Computed values

Within LAK on r2SCAN geometries, an O atom (bonded to 3 Ga; 2.78 Å from the defect) at interstitial H (charge -1; as H on metal; nearest metals Ga at 1.6 Å, Ga at 1.9 Å, Ga at 2.6 Å, Zn at 2.7 Å and Zn at 3.2 Å) in amorphous gallium-zinc oxide (2:1 Ga:Zn) (remark: such values missed their lab check; a learned potential made the glass; usually not the lowest form at this charge) is found to have a ¹⁷O quadrupole coupling constant (C_Q) of 5.60 MHz.
A surface Zn atom (bonded to 3 O, and to O of the adsorbate; 1.3 Å below the adsorbate-free surface's top heavy atom) beside intact adsorbed EtOH on hydroxylated wz-ZnO(0001) (5.6 μ-OH nm⁻²) (surface concentration Γ = 0.92 nm⁻²) was studied in HSE06 ΔSCF on r2SCAN+rVV10 geometries (remark: the slab has an unscreened polarization field; the slab's own field lowers the top's lines by roughly 0.2 eV against the substrate's; its calibration, in a metal, may not carry over; at best metastable, as a reacted form is lower; a bond of the surface opens), where its Zn 2p3/2 core-level binding energy (CLBE, from the surface's pre-adsorption vacuum level, aligned to one measured peak) equals 1024.58 eV.
Within rev-vdW-DF2, the reaction W(CH3C(CH2)(CH3)N)((CH3)3CN)(N(CH3)2)2* → W((CH3)3CN)(N(CH3)2)2* + CH3C(CH2)(CH3)N* on Si-terminated tetragonal WSi2(112) is found to have a transition-state W–N bond length for the bond being broken of 2.22 angstrom, an absolute value of the transition-state imaginary frequency, frozen slab of 50 cm⁻¹, a net QTAIM charge on the adsorbate in the transition state of -2.61 e and a ZPVE correction to the forward barrier height of -0.01 eV.
Within r2SCAN meta-GGA, an O atom (neighbours Ga at 1.85 Å (which has 4 O), Ga at 1.88 Å (3 O), In at 2.12 Å (5 O); 3.18 Å from the defect) at an O vacancy (charge +1; the missing O was bonded to 2 Ga and 1 Zn; nearest metals Ga at 1.8 Å, Zn at 2.1 Å, Ga at 2.2 Å, Zn at 2.8 Å and Ga at 3.2 Å) in amorphous indium gallium zinc oxide with an atomic ratio of In:Ga:Zn = 2:3:1 (remark: a learned potential made the glass; it may ionize in a larger cell; this form is never the stable one in HSE06) is found to have an integrated s spin density within the atom's PAW sphere of 0.010 electrons and a p-projected spin density integrated over the atomic PAW sphere of 0.038 electrons.
Within HSE06 on r2SCAN geometries, an O atom (bonded to 3 Ga; 3.69 Å from the defect) at interstitial H (charge -1; as a hydroxyl; nearest metals Ga at 2.5 Å, In at 2.6 Å, Ga at 2.7 Å, Ga at 3.0 Å and Ga at 3.1 Å) in amorphous indium-gallium oxide (1:5 In:Ga) (remark: such values missed their lab check; a learned potential made the glass; metals trap two of the electrons, and in HSE06 such forms are almost never as stable as charge +1) is found to have a ¹⁷O quadrupole coupling constant (C_Q) of 4.98 MHz.
Within r2SCAN meta-GGA, an O vacancy (charge +1; the missing O was bonded to 3 Ga; nearest metals Ga at 1.8 Å, Ga at 1.9 Å, Ga at 2.2 Å, Ga at 3.4 Å and Ga at 3.5 Å) in Ga2O3 in the amorphous phase (remark: not checked against measurements; a learned potential made the glass; this form is never the stable one in HSE06) is found to have an In, Ga and H hyperfine-induced ESR width (SD of the full spectrum about its centre) of 100.5 mT, a second-moment width √M2 of the full In, Ga and H ESR hyperfine envelope omitting the nucleus with the largest share of M2 of 8.2 mT and an unpaired-spin participation ratio relative to the cell size (about 180 atoms) of 0.028.
Within r2SCAN-D4/SMD//B3LYP-D4, Ge-Ge scission by H2O(l) (Ge model cluster: GeH(GeH3)F-GeH3) (pure water, 3 explicit water molecules added, via the associative pathway) (remark: this method missed its lab check; in ωB97M-V/SMD it lies below a neighboring minimum, so is no barrier from that side) is found to have a relative Gibbs energy of the third transition state (hydrogen transfer, 25 °C, separated reactants = 0) of 117.8 kJ/mol.
The (010) surface of Rh2Si [Pnma] (axes: 5.5 × 3.9 × 7.4 Å) was studied in RPBE//rev-vdW-DF2 (remark: not checked against measurements), where its work function Φ equals 4.66 eV.
The B_i defect in Si (lowest-energy configuration for each charge state) was studied in DD-r2SCAN, where its lowest principal value of the force dipole tensor at defect charge q = +1, Fermi level at the top of the valence band (positive when it dilates the crystal) equals -3.9 eV, its elastic dipole P_mid (intermediate eigenvalue, positive for outward expansion of the crystal), charge +1, EF = VBM equals -1.2 eV and its highest elastic dipole principal value for the defect with charge +1, Fermi level at the top of the valence band (expansion positive) equals -1.2 eV.
Within LAK on r2SCAN geometries, an In atom (bonded to 5 O; 4.00 Å from the defect) at an O vacancy holding one H (charge -1; as H on metal; the missing O was bonded to 3 In; nearest metals In at 1.9 Å, In at 2.2 Å, In at 2.4 Å, In at 2.5 Å and Ga at 3.6 Å) in amorphous indium gallium zinc oxide with an atomic ratio of In:Ga:Zn = 5:1:6 (remark: such values missed their lab check, which had only other elements; a learned potential made the glass; it may ionize in a larger cell; metals trap two of the electrons, and in HSE06 such forms are almost never as stable as charge +1; includes a lasting rearrangement of the glass) is found to have a C_Q(¹¹⁵In) of -173 MHz.
Within PBEsol + Boltzmann transport with electron-phonon scattering, Pb3Y [Pm-3m] (remark: the same calculation in r2SCAN missed its lab check) is found to have a phonon contribution to the electrical resistivity at 295 K of 23.4 uOhm cm and a carrier mean free path of the electrons at 295 K, as the ρλ product over the electron-phonon resistivity of 4.29 nm.
SiHCl3 + Si2H6 → SiH2Cl2 + SiH3SiH2Cl (gas-phase ligand exchange) was studied in transition-state theory with Eckart tunneling on PBE0-D3(BJ)//ωB97X-D3(BJ) (remark: not checked against measurements), where its log10(k∞/cm³ molecule⁻¹ s⁻¹) at 100 °C equals -37.3, its log10(k∞/cm³ molecule⁻¹ s⁻¹) at 200 °C equals -32.4, its log10(k∞/cm³ molecule⁻¹ s⁻¹) at 300 °C equals -29.1 and its log10(k∞/cm³ molecule⁻¹ s⁻¹) at 400 °C equals -26.8.
the gas-phase dissociative ionization e⁻ + Cu(NEtMe) → Cu + NEtMe⁺ (rearranged) + 2 e⁻ was studied in PBE0-D3(BJ)//ωB97X-D3(BJ) (remark: not checked against measurements), where its minimum energy thermochemically required for the reaction at 0 K equals 7.01 eV.
Within r2SCAN meta-GGA, Pca2_1 ZrO2:Y with 6.25% Y on the cation sublattice and 1.56% compensating plus 3.12% uncompensated V_O on the O sublattice (zero stress, single Zr30Y2O61 SQS, single domain, axis 1 ∥ long axis, axis 3 ∥ P (fluorite reference)) (remark: not checked against measurements) is found to have a piezoelectric strain coefficient d33 of -2.9 pm/V, a piezoelectric strain coefficient d31 of -1.7 pm/V, a piezoelectric strain coefficient d32 of -2.7 pm/V, a piezoelectric strain coefficient d15 of -2.1 pm/V, a piezoelectric strain coefficient d24 of 9.2 pm/V and an effective piezoelectric coefficient d33,f of a clamped film along c of -4.29 pm/V.
An O atom (bonded to 1 In and 2 Ga; 3.56 Å from the defect) at interstitial H (charge -1; as H on metal; nearest metals In at 1.8 Å, In at 2.8 Å, Zn at 3.1 Å, Ga at 3.1 Å and Zn at 3.3 Å) in amorphous InGaZnO4 (cooled at 270 K/ps) was studied in r2SCAN meta-GGA (remark: not checked against measurements; a learned potential made the glass; usually not the lowest form at this charge; without the cell's charged background, about 0.2 eV higher per unit of positive charge; with the core hole its sign may differ), where its O 1s XPS binding energy shift (initial-state approximation) referenced to the mean of all O sites in the defect-free film equals -0.05 eV and its O 1s BE shift (initial state only, same atom, defective minus pristine) equals -0.02 eV.
Within r2SCAN meta-GGA, polar orthorhombic (Pca21) HfO2 with 50% Zr on the cation sites, the dopants filling adjacent cation planes in turn, normal to the a axis (fully relaxed (zero stress), Hf16Zr16O64 supercell, single ferroelectric domain, Voigt axes 1 ∥ long lattice vector and 3 ∥ P counted from fluorite) (remark: not checked against measurements) is found to have a 33 component of the piezoelectric stress tensor e of -1.39 C/m², a 31 component of the piezoelectric stress tensor e of -1.87 C/m², a 32 component of the piezoelectric stress tensor e of -1.68 C/m², a 15 component of the piezoelectric stress tensor e of -0.30 C/m² and a 24 component of the piezoelectric stress tensor e of 0.68 C/m².
the nitrogen-on-oxygen substitutional defect in amorphous indium-gallium-zinc oxide (In:Ga:Zn molar ratio of 2:1:2) (O site, originally CN = 3 with r(O–Ga) = 1.82, 1.85 Å and r(O–Zn) = 1.98 Å) was studied in HSE06 hybrid DFT (remark: a learned potential made the glass; not checked against measurements, and a related check on crystals missed; a single hole may be bound too weakly; one site in one model), where its (0/+) thermodynamic transition level below the conduction band edge equals 0.67 eV, its (-/0) thermodynamic transition level below the conduction band edge equals 0.62 eV, its (0/+) thermodynamic transition level above the valence band edge equals 1.58 eV and its (-/0) thermodynamic transition level above the valence band edge equals 1.63 eV.
Within r2SCAN+rVV10, wurtzite-structure Al0.67Sc0.33N with 8.33% of its cation sites occupied by Gd (zero pressure, one Al28Sc16Gd4N48 SQS, single-domain state) (remark: this method missed its lab check) is found to have a piezoelectric strain coefficient d33 of 24.4 pm/V, a piezoelectric strain coefficient d31 of -9.3 pm/V, a piezoelectric strain coefficient d15 of -3.2 pm/V and an effective piezoelectric coefficient d33,f of a clamped film along c of 12.39 pm/V.
Within scalar-relativistic MP2, the Ru + Rh system (two neutral atoms in free space) (lowest-energy state found, with respect to the isolated atoms) (remark: not checked against measurements; less sure, as one determinant describes the pair poorly; far from CCSD(T), as second order isn't enough) is found to have a pair potential V(r) at r = 1.8 Å of -3.370 eV.
The 11 O atoms (those within 4 Å of the defect) at interstitial H (charge -1; as H on metal; nearest metals Zn at 1.7 Å, Ga at 1.8 Å, In at 2.6 Å, Ga at 3.2 Å and Zn at 3.2 Å) in amorphous indium gallium zinc oxide with an atomic ratio of In:Ga:Zn = 3:1:2 was studied in r2SCAN meta-GGA (remark: not checked against measurements; a learned potential made the glass; usually not the lowest form at this charge; without the cell's charged background, about 0.2 eV higher per unit of positive charge), where its mean initial-state ΔEB(O 1s) relative to the same atoms with no defect equals -0.26 eV.
Within B2GP-PLYP-D3(BJ)//ωB97X-D3(BJ), the gas-phase ion-pair formation e⁻ + ZrCl3(NMe2) → ZrCl2(NMe2)⁺ + Cl⁻ + e⁻ (remark: not checked against measurements) is found to have a minimum energy thermochemically required for the reaction at 0 K of 8.29 eV.
Within r2SCAN+rVV10, MgCp2 adsorbed on bare rutile TiO2(110) (non-dissociative adsorption, θ = 0.87 nm⁻²) (remark: partly dissociated, with a bond stretched by over 18%) is found to have an E_def(surface) of 1.66 eV, a distortion energy of the adsorbate, E_dist,ads of 2.87 eV, an adsorbate-surface interaction energy relative to the deformed fragments of -6.30 eV and a nonlocal vdW term of the adsorption energy of -0.83 eV.
Within DD-RSH-CAM, the Co_Si defect in 4H-SiC [P6_3mc] (lattice site of multiplicity 2 and Wyckoff letter b, bonded to 4 C, bond lengths averaging 1.89 Å) is found to have a nearest-neighbour Co–C distance, charge state +1 of 2.01 angstrom, a Δr(Co) from the lattice site, q = +1 of 0.01 angstrom, a nearest-neighbour Co–C distance, charge state 0 of 1.98 angstrom, a Δr(Co) from the lattice site, q = 0 of 0.04 angstrom, a nearest-neighbour Co–C distance, charge state -1 of 1.99 angstrom and a Δr(Co) from the lattice site, q = -1 of 0.01 angstrom.
Within DFT-LDA, polar orthorhombic (Pca21) Hf0.5Zr0.5O2 (single-domain (101) epitaxial film at +1% in-plane biaxial strain, single Hf16Zr16O64 SQS, 1 ∥ long axis, 3 ∥ polarization defined relative to the fluorite phase) (remark: not checked against measurements) is found to have an effective thin-film piezoelectric coefficient d33,f (substrate-clamped, along the surface normal) of -2.61 pm/V.
An O atom (bonded to 1 In and 2 Ga; 3.20 Å from the defect) at an O vacancy holding two H (charge 0; as two H on metals; the missing O was bonded to 1 In and 2 Ga; nearest metals Ga at 1.9 Å, Ga at 2.0 Å, In at 2.2 Å, In at 3.2 Å and Ga at 3.2 Å) in amorphous indium-gallium oxide (1:1 In:Ga) was studied in LAK on r2SCAN geometries (remark: such values missed their lab check; a learned potential made the glass), where its ¹⁷O quadrupole coupling constant (C_Q) equals 4.09 MHz.
Within r2SCAN+rVV10, adsorbed C2H6 on TMS-capped α-cristobalite SiO2(101), 2.4 O-TMS/nm² and 2.4 OH/nm² (non-dissociative adsorption, θ = 0.61 nm⁻²) (remark: one of several forms of this termination) is found to have a min. nonbonded d(H···H), adsorbate-surface of 2.27 angstrom, a largest change in C-H bond length on adsorption of 0.002 angstrom and a largest C-C bond length change upon adsorption of 0.000 angstrom.
Within r2SCAN-D4//ωB97X-D3(BJ), the reaction SiHFCl(g) + e⁻ → SiHCl(g) + F⁻(g) (remark: not checked against measurements) is found to have a minimum energy thermochemically required for the reaction at 0 K of 2.11 eV.
Within r2SCAN meta-GGA, interstitial H in non-crystalline Ga-Zn oxide of metal ratio Ga:Zn = 1:2 (model 3 (156 atoms/cell), Fermi level at EC, reservoir ½H2) (remark: a learned potential made the glass; the activation energy is too high, to judge by measurements) is found to have a formation energy of the most stable site plus percolation barrier for migration, charge +1 of 0.48 eV.
W on Zr's site in monoclinic ZrO2 [P21/c] (net spin 2 μB at charge 0 and 3 μB at charge -1) was studied in DD-r2SCAN, where its (-/0) thermodynamic transition level above the valence band edge equals 5.15 eV and its (-/0) thermodynamic transition level below the conduction band edge equals 0.86 eV.
Within ωB97M-V/SMD//B3LYP-D4, the cleavage of the Ge–Ge bond in the Ge cluster model Ge(GeH3)(OH)2-GeH3 by aqueous NH2O⁻ (associative attack at 1 molar etchant, with 3 more water molecules included explicitly) (remark: this method missed its lab check; no saddle was found, so a constrained structure stands in for it) is found to have a ΔE_elec of TS1 (Ge-O formation) vs. separated reactants of -41.4 kJ/mol.
Within scalar-relativistic r2SCAN, the Xe + Ir system (two neutral atoms in free space) (state: lowest found, ratio: interaction energy / unscreened nuclear repulsion energy) (remark: not checked against measurements) is found to have a Coulomb screening factor for atoms 0.9 Å apart of 0.00794, a Coulomb screening factor for atoms 1 Å apart of 0.00560 and a Coulomb screening factor for atoms 1.1 Å apart of 0.00394.
The Ru_Al-O_i pair in Al [Fm-3m] (separated by 4.35 Å, 1 host atom adjacent to both, 4 Al around O, 108-site supercell) was studied in RPBE on rescaled r2SCAN geometries (remark: not checked against measurements; takes r2SCAN's k-mesh correction, which is too large for this functional; may not be converged with the k-mesh), where its Eb (positive if bound) equals 0.037 eV.